DFT (r2SCAN) predicts that AuInS2 (gold indium sulfide) (P4_2/m) (remark: doubtful) has a direction-averaged hole mass mh (harmonic mean) of 1.153 m_0.

BLYP gives Cu2CdSiSeTe3 (Cm) a computed Eg (direct) of 0.314 eV.

DFT (PBEsol) predicts that SrGaBS4 (P4/nbm) has a static relative permittivity of 8.3.

DFT (PBEsol) gives Zr2TiPt3GeSi2 (Imm2) a lowest zone-centre optic mode frequency (negative when imaginary) of 93.98 1/cm, an orientationally averaged electronic relative permittivity εr,∞ of 17.30 and an orientationally averaged refractive index in the long-wavelength limit of 4.160.

PBEsol+D3(BJ) predicts that Cu4Bi intermetallic (I4/m) has an electronic DOS in a window of about ±0.2 eV centered on the Fermi energy of 0.311 states/eV per atom.

DFT (PBEsol) predicts that Li4CaN2 (I41/amd) has a bulk elastic modulus of 62 GPa.

MS-PBEl gives Cu2HgGeTe2SSe (Cm) (+2.4% uniaxial strain along [001]) a V/N of 25.5 Å³ per atom.

DFT (PBEsol) gives SrClI (P4/nmm) (on the lattice of SrBrI) (remark: without LO-TO splitting) a maximum zone-center phonon frequency (no LO-TO splitting) of 181 1/cm.